We ran vdW-DF2 on CdPbAs2 in P-4m2, No. 115 and found that its atomic volume is 34.4 Å3/atom.
When Ca2WO5 in C2, No. 5 is calculated with HSE06, the computed bandgap energy is 5.04 eV.
When CrB-type YGe in Cmcm, No. 63 (-2.4% [100] uniaxial strain) is calculated with PBEsol, the atomic volume is 21.8 Å3/atom.
When TaVSi2As2 in P4mm, No. 99 is calculated with HISS, the electronic density of states near the Fermi level (within about 0.2 eV) is 0.163 states/eV per atom.
We ran HSE06 on TaCu3 in Fm-3m, No. 225 and found that its electronic density of states near the Fermi level (within about 0.2 eV) is 0.254 states/eV per atom and its mean Fermi speed is 6.070 10⁵ m/s.
When RbCd4P2As in R-3m, No. 166 is calculated with BEEF-vdW, the elastic stiffness c44 is 16.66 GPa, the νH is 0.266, the aggregate compressional wave velocity VP is 3.481 km s⁻¹, the vt (polycrystal) is 1.964 km s⁻¹ and the Debye temperature from elastic wave velocities is 215.9 K.
We ran AM05 on LiLa2CuO2S2 in P-4m2, No. 115 ((100) plane strained biaxially by +1.6%) and found that its computed bandgap energy is 1.95 eV.
We ran vdW-DF-C09 on CoC2N2S2 in P-1 (remark: doubtful: the gap is so narrow that the bands may be inverted) and found that its direction-averaged hole mass mh (harmonic mean) is 1.523 m0.
When MgPb3SnS5 in R3m, No. 160 (-3.6% [0001] uniaxial strain) is calculated with r2SCAN (remark: without LO-TO splitting), the highest Γ-point phonon frequency is 280 cm-1.
We ran SevenNet-l3i5 (machine-learned potential) on Sr2NiCuP2 in P-6m2 and found that its ΔHf is -0.84 eV atom⁻¹.
We ran PET-OMat-S (machine-learned potential) on CrCo5 in Cmmm, No. 65 and found that its incompressibility is 139 GPa.
When ZrHfNbN3 in P3m1, No. 156 ((0001) plane strained biaxially by -0.75%) is calculated with HSE06, the wavenumber of the lowest-lying optical phonon at the Brillouin zone centre (negative if imaginary) is 126.4 cm-1.
When Nb3Mo2 in Fmmm is calculated with HSEsol, the computed bandgap energy is 0.00 eV.
When Zr2N in I41/amd (+3% biaxial strain in the (001) plane) is calculated with HSE06, the atomic volume is 16.8 Å3/atom.
When KZn2InSe4 in I222, No. 23 is calculated with evGW0@r2SCAN, the computed minimum direct energy gap is 3.006 eV.
When IrRu in Pm-3m is calculated with HSE06, the computed bandgap energy is 0.00 eV.
We ran PBEsol on LaOBr in P4/nmm, No. 129 (under an applied pressure of 1.5 GPa) (remark: without LO-TO splitting) and found that its highest Γ-point phonon frequency is 447 cm-1.
We ran PBEsol on SrBi2ZrO6 in R3, No. 146 and found that its VRH shear modulus G is 18.97 GPa, its isotropic Young's modulus in the Voigt–Reuss–Hill (VRH) scheme is 53.11 GPa, its elastic stiffness c11 is 145.7 GPa, its elastic stiffness c12 is 119.8 GPa and its elastic stiffness c13 is 55.04 GPa.
When MgZnY in P-62m, No. 189 is calculated with r2SCAN, the D_calc is 4.144 g/cm3, the ⟨dNN⟩ is 2.993 angstrom, the length of lattice vector a is 8.130 angstrom, the unit-cell edge length c is 3.751 angstrom and the ⟨d⟩ from the Y site to its 12 NNs is 3.292 angstrom.
We ran HSE06 on ScGa3Al4N8 in P3m1, No. 156 and found that its computed minimum direct energy gap is 4.297 eV.
When KSnGaF6 in P312, No. 149 is calculated with HSE06, the computed bandgap energy is 4.91 eV.
When Ba3Mg3Pd3ZnCd2 in Cm, No. 8 is calculated with HSE12s, the electronic density of states near the Fermi level (within about 0.4 eV) is 0.499 states/eV per atom and the enthalpy of mixing ΔH_mix from the R3m end members BaMgPdZn and BaMgPdCd is 0.982 meV/atom.
We ran PBEsol on MgAgCu2 in I-4m2, No. 119 and found that its atomic volume is 14.2 Å3/atom.
We ran r2SCAN on In2Ga2AsP2Sb in P2, No. 3 (under an applied pressure of 0.5 GPa) and found that its atomic volume is 25.5 Å3/atom.
When NiB2 in Pmmn is calculated with HISS (remark: without LO-TO splitting), the highest Γ-point phonon frequency is 964 cm-1.
When SrCN2 in C2/m, No. 12 is calculated with DD-RSH-CAM, the computed bandgap energy is 5.83 eV.
We ran r2SCAN+rVV10 on WTe2 in R3m and found that its atomic volume is 26.0 Å3/atom.
When GaNbO4 in Cmcm, No. 63 is calculated with r2SCAN, the D_calc is 5.011 g/cm3, the ⟨dNN⟩ is 1.860 angstrom, the length of lattice vector a is 5.752 angstrom, the unit cell dimension b is 8.636 angstrom, the unit-cell edge length c is 6.047 angstrom and the ⟨d⟩ from the Ga site to its 6 NNs is 1.991 angstrom.
We ran HSE06+D3(BJ) on HfTiSe2Te2 in P2/m, No. 10 (+2% strain along the [010] axis, no transverse cell relaxation) and found that its computed bandgap energy is 0.00 eV.
When La2Pd2GeAs in P-6m2, No. 187 is calculated with r2SCAN, the ΔHf is -1.21 eV atom⁻¹.
When RuMnTe4 in P2/m, No. 10 is calculated with N12 (remark: doubtful: it includes the strain energy of another functional's geometry), the ΔHf is -0.13 eV atom⁻¹.
When BaMgGa3 in I-4m2 is calculated with PET-OMAD-S (machine-learned potential), the incompressibility is 42 GPa.